Q: What does r²SCAN+rVV10 give for Li2IrCl6 (lithium hexachloroiridate(IV)) [R-3]?
A: The lattice parameter a is 6.160 angstrom and the c is 16.81 angstrom.

Task: estimate the PBEsol result for the Rb2NiBr5(100) surface [I4mm] (14.9 Å film).
Answer: magnetization M 0.12 μB per atom

Q: What does r2SCAN give for the MnFe2Co(11-20) surface [P-6m2] (6.1 Å film)?
A: The computed band gap E_g is 0.00 eV.

Task: estimate the optPBE-vdW result for the (110) surface of ZrAu2Al [Fm-3m] (9.3 Å film) (remark: doubtful: it includes the strain energy of another functional's geometry).
Answer: surface energy 1.29 J m-2

Q: What does r2SCAN give for the Au3Cu2In(010) surface [Cmmm] (19.4 Å film)?
A: The N(E) within ~0.2 eV of E_F is 0.298 states/eV per atom.

Q: What does EV93 give for U4Ir4TlIn [P4/m]?
A: The magnetization M is 0.59 μB per atom.

Q: What does MACE-MPA-0 (machine-learned potential) give for Hf5Ru4Ni [P4/mmm]?
A: The elastic stiffness constant C44 is 59.30 GPa, the Poisson's ratio (Voigt–Reuss–Hill average) is 0.325, the longitudinal sound velocity v_l (polycrystalline) is 4.485 km s⁻¹, the speed of sound (shear waves, polycrystal) is 2.285 km s⁻¹ and the Debye temperature Θ_D from the average sound velocity is 297.2 K.

Q: What does M05-2X give for InAl4As2Sb3 [Cm]?
A: The strong optical absorption onset E_onset at 10 μm⁻¹ is 4.242 eV, the optical reflectance for 589 nm light is 22.36 %, the refractive index n (λ = 589 nm) is 2.794, the imaginary refractive index (589 nm) is 0.000, the refractive index n (λ = 193 nm) is 3.697 and the imaginary refractive index (193 nm) is 3.265.

Task: estimate the LDA result for Va_In⁰ in BaMg2AgIn [I4mm] (45-atom cell).
Answer: N(E) within ~0.4 eV of E_F 0.664 states/eV per atom

Q: What does PBEsol give for Sr2PbF6 [Immm]?
A: The formation enthalpy is -3.40 eV/atom.

Task: estimate the r2SCAN result for the AgCu(11-20) surface [R-3m] (5.5 Å film).
Answer: work function φ 4.19 eV

Q: What does OFR2 give for MnSnSb2O8 [Cmmm] (remark: not the ground state)?
A: The N(E) within ~0.4 eV of E_F is 0.165 states/eV per atom, the spin polarization near E_F is 82.72 % and the max. atomic spin moment m_s is 4.303 μB.